When manganese(II) carbonate (MnCO3) (space group P2/c) is calculated with r2SCAN+U, the E_f is -1.82 eV per atom. In the lab, MnCO3 (R-3c) shows a formation enthalpy of -891.91 kJ/mol.

When Ag1 Cu1 Ge1 Te4 Zn1 (100) (space group I-4) is calculated with r2SCAN, the surface energy γ is 0.52 J m⁻².

We ran derived from the RPA on formation and cohesion (on r2SCAN's orbitals) on strontium pyroniobate (Sr2Nb2O7) (space group Cmcm) and found that its formation energy per oxygen atom in the random phase approximation is -4.92 eV.

We ran r2SCAN on Mo1 Pt1 (space group Pmma) and found that its B0 is 296 GPa.

When ZrSnTe (space group P4/nmm) is calculated with r2SCAN, the E_f is -0.78 eV per atom.

We ran r2SCAN+rVV10 on Ag2 Ca1 Te2 (space group P-3m1) and found that its modulus of rigidity is 16 GPa and its Young modulus is 44 GPa.

When Fe6 Ge4 Li1 (space group R-3m) is calculated with r2SCAN, the density is 7.27 g cm⁻³, the energy above the lowest-energy combination of other phases is 0 meV atom⁻¹, the atomization energy per atom is 4.21 eV per atom and the DOS at the Fermi level is 0.34 per eV per atom. In the lab, Fe6 Ge4 Li1 (monoclinic, C2/m) shows a density of 7.1 g/cm³ (directly measured, not X-ray density).

When Ni1 Ti2 Zr1 (021) (space group Cmcm) (no spin) is calculated with r2SCAN, the work function is 3.59 eV.

We ran PBEsol+DMFT at 600 K with a fixed double counting, paramagnetic on C1 Hf1 Ti2 (space group Cmmm) and found that its computed paramagnetic-phase band gap from dynamical mean-field theory is 0.0 eV, its DMFT mass enhancement 1/Z is 1.13, its DMFT-calculated electronic heat capacity coefficient per f.u. is 8.5 mJ/(mol K²), its max. local √⟨m_z²⟩ (DMFT) is 1.59 Bohr magnetons and its maximum persistent local magnetic moment along one axis in the paramagnetic state (DMFT) is 0.13 Bohr magnetons.

When cobalt rhodium oxide (CoRh2O4) (space group Fd-3m) is calculated with r2SCAN+DMFT at 600 K, the smaller of the magnetic-ion shares of the valence and conduction band edge states in DMFT, taken as 0 when no gap exists or a wide band sets it is 3 %.

When tripotassium arsenide (K3As) (space group P63/mmc) is calculated with AFQMC on cohesion (with the RPA's size correction), the atomisation energy per atom calculated with AFQMC is 1.80 eV per atom and the correlation share of E_coh is 58.1 %.

When Au3 In3 Nd1 (space group Pmmn) is calculated with r2SCAN, the E_f is -0.56 eV per atom.